Calculated properties

Q: What does optB86b-vdW give for a two-dimensional crystal of InAlTe₂ (remark: doubtful)?
A: The IP is 5.11 eV.

Q: What does PBE+D3(BJ) give for a two-dimensional crystal of tetragonal CuSnO₂ (P4mm, No. 99) (1-layer) (remark: doubtful)?
A: The density of electronic states g(E) within roughly 0.2 eV on either side of the Fermi level is 0.235 states/eV per atom.

Q: What does LAK give for trigonal TiNbAlC (P3̄m1, No. 164)?
A: The density of electronic states g(E) within roughly 0.4 eV on either side of the Fermi level is 0.306 states/eV per atom.

Q: What does PBE give for a neutral Mg vacancy (site 6 of 8) in MgS (P3m1) (64-atom cell, Mg-rich)?
A: The E_f is 5.80 eV.